DFT results

DFT-r2SCAN predicts that a-ZrO$_{2}$ with a V$_{3}$Mn overlayer (remark: a learned potential made the glass) has an electrode work function (WF) after interface cleavage of 3.904 eV and an unrelaxed work of adhesion of 3.638 J/m^2. DFT-r2SCAN predicts that a-ZrO$_{2}$ with a largely disordered BeTi overlayer, with 7 interfacial O atoms per nm² (remark: a learned potential made the glass) has an electrode work function (WF) after interface cleavage of 4.052 eV. DFT-r2SCAN gives a-HfO$_{2}$ with a crystalline CuTa overlayer, with 4.5 interfacial O atoms per nm² (remark: a learned potential made the glass) an electrode work function (WF) after interface cleavage of 5.066 eV and an unrelaxed work of adhesion of 3.652 J/m^2. DFT-r2SCAN predicts that Pb on amorphous Al2O3 (remark: a learned potential made the glass) has an electrode work function (WF) after interface cleavage of 3.836 eV and an unrelaxed work of adhesion of 0.256 J/m^2.